- 4H-carborundum (space group P6<sub>3</sub>mc), F-Mg pair (FC–MgSi), 4H polytype, charge 0, spin 1/2, on the hexagonal site of C and the quasi-cubic site of Si, about C1 symmetry, nucleus: C with 4 Si at 1.85 to 1.90 Å, 1.85 Å from the atom with the most spin: r2SCAN on HSE06 geometries (remark: this charge is never the stable one) net unpaired spin inside the atomic Voronoi polyhedron 0.048 electrons
- monoclinic HfO2 (space group P21/c), Ba on Hf's site next to interstitial Li, charge 0, spin 1/2, about C1 symmetry, nucleus: Hf with 7 O at 1.96 to 2.30 Å, 2.3 Å from the atom with the most spin: PBEsol on HSE06 geometries (remark: this charge is never the stable one) net unpaired spin inside the atomic Voronoi polyhedron -0.009 electrons